compound & case & method & remark & lower limit of log10 of the uptake rate on TiN(100) over that on SiOCH (150 °C) & upper limit of log10 of the uptake rate on TiN(100) over that on SiOCH (150 °C) \\
\hline
bare TiN(100) versus methylated amorphous SiO2 (a model of SiOCH), with 2.8 Si-CH3 and 1.4 OH per nm² & initial uptake of bis(ethylcyclopentadienyl)ruthenium after the inhibitor butylphosphonic acid (100 Pa; a layer with a one-molecule gap in each cell wherever it stays, which leaves SiOCH with none), precursor at 10 Pa & transition-state theory on rev-vdW-DF2//r2SCAN+rVV10 (no better than guessing on published processes) & this method missed its lab check on sticking probabilities; first steps on ideal surfaces, not a film's selectivity; one patch of a glass that a learned potential made; the limits are for a further step that takes 1 s or no time; the slab may have a lower form; this approach missed its lab check on selectivity; uptake on SiOCH may be too high; uptake on TiN(100) may be too low & -60.5 & -57.6 \\